Simulation summary

PBEsol on HSE06 geometries run on monoclinic ZrO2 (space group P21/c), Be on Zr's site, charge -1, spin 1/2, about C1 symmetry, nucleus: Zr with 7 O at 2.05 to 2.21 Å, 2.2 Å from the atom with the most spin (remark: this charge is never the stable one) finished: quadrupole interaction constant eQV_zz/h for zirconium-91 = -30.0 MHz, net unpaired spin inside the atomic Voronoi polyhedron = -0.011 electrons